Simulation summary

1. TiO₂ anatase, (101) film, +2% epitaxial strain, C2/m phase, ideal anatase axes: LDA (remark: not checked against measurements) lattice constant a 3.695 Å, lattice constant b 3.817 Å, lattice constant c 9.602 Å, formula-unit volume 33.85 Å3, max. cell-angle deviation from 90° 1.5 deg
2. CaCu₂Si₂ (#139), (100)-oriented single crystal, current direction [010], completely diffuse boundary scattering at the surfaces: r2SCAN + a Boltzmann size-effect model (remark: not checked against measurements; its bulk resistivity comes from a calculation that missed its lab check) 295 K resistivity of a square nanowire, 5 nm × 5 nm cross-section 39.8 μΩ·cm, 295 K resistivity of a square nanowire, 10 nm × 10 nm cross-section 24.3 μΩ·cm, 295 K resistivity of a square nanowire, 20 nm × 20 nm cross-section 16.5 μΩ·cm
3. diffusion of the W self-interstitial along the (114)[1-10] symmetric tilt grain boundary in C11b WSi2: GGA-PBEsol (remark: not checked against measurements) E_segr vs the same defect in bulk WSi₂ (<0 = bound) -5.88 eV
4. Ga₂O₃ in the amorphous state, O atom (of a hydroxyl; neighbours Ga at 1.94 Å (which has 5 O), Ga at 1.97 Å (5 O); H at 0.968 Å; 0.97 Å from the defect) at interstitial H (charge +1; as a hydroxyl; nearest metals Ga at 2.4 Å, Ga at 2.5 Å, Ga at 3.0 Å, Ga at 3.3 Å and Ga at 3.4 Å): r²SCAN (remark: not checked against measurements; a learned potential made the glass; without the cell's charged background, about 0.2 eV higher per unit of positive charge; with the core hole its sign may differ) initial-state O 1s core-level shift (CLS) from the mean O binding energy in the defect-free film 0.94 eV, initial-state ΔBE(O 1s) vs. the same atom without the defect 1.39 eV